Calculated properties

MoRuGe (space group F-43m, #216) by DFT (r2SCAN) -> shear modulus μ 75 GPa, elastic modulus 202 GPa
B20 RuGe (space group P213) by DFT (r2SCAN) -> crystal density 10.09 g/cm^3, atomization energy per atom 5.35 eV/atom
Hg2BeTe3 (space group Cc) by r2SCAN+rVV10 -> formation energy -0.25 eV/atom
pyrite-type SiO2 (space group Pa-3) by r2SCAN0 -> formation energy -2.55 eV/atom; vs lab value: SiO2 (α-quartz, P3121): formation enthalpy = -910.4 kJ/mol (single crystal, 298 K)